Ga5Ni2RhRu2 [R-3m] was studied in PET-OMat-S (machine-learned potential), where its mean atomic volume equals 13.4 Å^3/atom.
CuMg2Sc2 [I4/mmm] was studied in HSE06 hybrid DFT (remark: doubtful: it includes the strain energy of another functional's geometry), where its formation energy from the elements equals -0.14 eV/atom.
B3InN3P [Amm2] (pressurized to 2 GPa) was studied in GGA-PBEsol, where its lattice constant a equals 2.593 Å, its b equals 7.692 Å, its c-axis lattice parameter equals 10.96 Å, its calculated density equals 3.348 g/cm^3, its nearest-neighbor distance averaged over all atoms equals 1.560 Å and its d_min(In–first shell) equals 2.202 Å.
AgIr2LiO6 [R3] (+2% axial strain in the [11-20] direction) was studied in vdW-DF-cx, where its DOS near EF (about ±0.2 eV) equals 0.642 states/eV per atom.
AlGa2N3 [Cmc21] was studied in DFT-LDA (remark: doubtful: it includes the strain energy of another functional's geometry), where its formation energy from the elements equals -1.04 eV/atom.
Ge2Ni2PdW [P4mm] was studied in MACE-MPA-0 (machine-learned potential), where its C11 equals 184.6 GPa, its C12 equals 188.6 GPa, its C13 equals 157.1 GPa, its C33 equals 266.2 GPa and its C44 equals 47.85 GPa.
Within B1WC, Mg2S4Sn [I-42m] is found to have a theoretical Eg of 3.59 eV. Experimentally, Mg2S4Sn (orthorhombic, Pnma) has a band gap of 2.05 eV (approximate).
Mo2NbPt2Si6 [Cm] was studied in optB88-vdW, where its DOS near EF (about ±0.4 eV) equals 0.509 states/eV per atom.
Within MGGAC, C8Si5Zr3 [P3m1] is found to have a me* of 0.94 m0.
Cu2CdO4 [I41/a] (-1.5% biaxial strain in the (001) plane) was studied in r2SCAN meta-GGA (remark: doubtful: two programs disagree under PBEsol), where its theoretical Eg equals 0.53 eV.
Co2NbRu2Ta [Imm2] was studied in DFT-LDA (remark: doubtful: it includes the strain energy of another functional's geometry), where its formation energy from the elements equals -0.14 eV/atom.
Within DFT-LDA, LiAg2Cl3 [Cmcm] is found to have a formation energy from the elements of -0.99 eV/atom.
Li7Pt [Fm-3m] was studied in vdW-DF-cx (remark: doubtful: it includes the strain energy of another functional's geometry), where its formation energy from the elements equals -0.13 eV/atom.
Within N12, F6PbPd [R-3m] is found to have a formation energy from the elements of -1.76 eV/atom.
Within PBEsol+SOC, Fe4HfPt [F-43m] (ferromagnetic alignment) is found to have a magnetic moment per atom of 1.28 μB per atom.
Within r2SCAN meta-GGA, BaRh3Zn2 [P6/mmm] (ε_biax = -3.6% in the (0001) plane) is found to have a lattice strain perpendicular to the (0001) planes of 2.778 %.